r²SCAN+rVV10 predicts that a neutral selenium monovacancy in TiZrS2Se2 (space group P-3m1) (24-site supercell, all Δμ = 0 relative to the elemental phases) has a formation energy E_f of 3.41 eV.

r2SCAN meta-GGA gives a neutral Li interstitial in Sn2GeSiO8 (space group C2) (24-atom cell, from the pure elements) a formation energy E_f of 0.22 eV.

DFT-LDA gives a neutral P vacancy (next to 6 Y) in Y3TlP4 (space group Pm-3m) (32-atom cell, from the pure elements) (remark: doubtful: it includes the strain energy of another functional's geometry) a formation energy E_f of 3.37 eV.

r2SCAN meta-GGA predicts that a neutral Sn interstitial in SnSi5N8 (space group Pm) (28-atom cell, from the pure elements) has a formation energy E_f of 4.97 eV.

AM05 predicts that the neutral lithium interstitial in β-Si3N4 (space group P63/m) (in the nitrogen-rich limit, using a cell of 42 atoms) (remark: doubtful: it includes the strain energy of another functional's geometry) has a formation energy E_f of 2.16 eV.

PET-OMAD-S (machine-learned potential) gives neutral antisite palladium on the sulfur sublattice in Pd4S (space group P-421c) (in the palladium-rich limit, using a cell of 40 atoms) a formation energy E_f of 1.76 eV.

RPBE predicts that a neutral Pb vacancy in PbSn (space group F-43m) (32-atom cell, Pb-rich) has a formation energy E_f of 1.46 eV.

DFT (PBE) gives a neutral Sr vacancy in SrGa2H2 (space group P-3m1) (30-atom cell, from the pure elements) a formation energy E_f of 3.29 eV.

PBE+D3(BJ) predicts that a neutral gallium self-interstitial in GaAlP2 (space group R3m) (28-site supercell, all Δμ = 0 relative to the elemental phases) (remark: doubtful: it includes the strain energy of another functional's geometry) has a formation energy E_f of 3.19 eV.

MACE-MPA-0 (machine-learned potential) predicts that a neutral gallium monovacancy in α-GaN (in the nitrogen-rich limit, using a cell of 36 atoms) has a formation energy E_f of 4.85 eV.

DFT (PBEsol) gives a neutral mercury self-interstitial in Cd4HgS5 (space group Cm) (30-site supercell, all Δμ = 0 relative to the elemental phases) (remark: doubtful: it includes the strain energy of another functional's geometry) a formation energy E_f of 1.58 eV.

MACE-MPA-0 (machine-learned potential) gives a neutral tantalum monovacancy in WC-type TaN (in the tantalum-rich limit, using a cell of 36 atoms) a formation energy E_f of 2.00 eV.